r2SCAN meta-GGA predicts that ScTiCoRu [F$\bar{4}$3m] has a Sc 3d contribution to N(E$_F$) in states per eV per Sc atom of 0.18, a Ti 3d contribution to N(E$_F$) in states per eV per Ti atom of 0.38, a Co 3d contribution to N(E$_F$) in states per eV per Co atom of 0.19 and a Ru 4d contribution to N(E$_F$) in states per eV per Ru atom of 0.19. r2SCAN meta-GGA predicts that Sr11In7 [Fm-3m] has a mean Bader effective charge Q$_B$ of Sr of 1.19 e and a mean Bader effective charge Q$_B$ of In of -1.87 e. r2SCAN meta-GGA gives PdPt9Ga2 [P4/mmm] a mean Bader effective charge Q$_B$ of Pd of 0.18 e, a mean Bader effective charge Q$_B$ of Pt of -0.25 e and a mean Bader effective charge Q$_B$ of Ga of 1.03 e. r2SCAN+U gives Cs$_2$UW$_3$O$_{12}$ [P2/m] a density of electronic states at ε$_F$ of 0.072 per eV per atom. r2SCAN+rVV10 gives Tl3In3SnI8 [R-3m] a mean Bader atomic volume of thallium of 33.7 Å³, a mean Bader atomic volume of indium of 32.1 Å³, a mean Bader atomic volume of tin of 25.9 Å³ and a mean Bader atomic volume of iodine of 50.2 Å³. r2SCAN+rVV10 predicts that SiBiP [Cc] has a Si 3p contribution to N(E$_F$) in states per eV per Si atom of 0.011, a Bi 6s contribution to N(E$_F$) in states per eV per Bi atom of 0.023, a Bi 6p contribution to N(E$_F$) in states per eV per Bi atom of 0.34 and a P 3p contribution to N(E$_F$) in states per eV per P atom of 0.025. r2SCAN+U gives CsPuCl5 [Immm] a net magnetization of 0.19 T. r2SCAN+U+rVV10 predicts that Fe2VCl8 [C2/m] has a n(Fe 3d) per atom summed over filled states of 5.9, an occupied Fe 3d band center relative to the valence band maximum of -6.37 eV, a n(V 3d) per atom summed over filled states of 3.6, an occupied V 3d band center relative to the valence band maximum of -1.28 eV, a n(Cl 3p) per atom summed over filled states of 5.5 and an occupied Cl 3p band center relative to the valence band maximum of -3.10 eV. r2SCAN meta-GGA gives Pt$_6$AgSb [Fm$\bar{3}$m] an interband ε$_2$ at 3 eV of 18 and an interband ε$_2$ at 5 eV of 7.1. r2SCAN+rVV10 gives NbS$_3$ [P2$_1$/m] an elastic modulus c$_{11}$ of 198 GPa, an elastic modulus c$_{12}$ of 30.6 GPa, an elastic modulus c$_{13}$ of 20.9 GPa, an elastic modulus c$_{22}$ of 204 GPa, an elastic modulus c$_{23}$ of 19.6 GPa and an elastic modulus c$_{33}$ of 57.8 GPa. r2SCAN+rVV10 gives Rb$_2$PaI$_5$F [I4mm] a net spin moment of 0.0 μB per atom. r2SCAN+U gives FeP$_4$O$_{12}$ [P2$_1$] an E above hull of 93 meV atom⁻¹ and a mass density of 2.51 g/cc.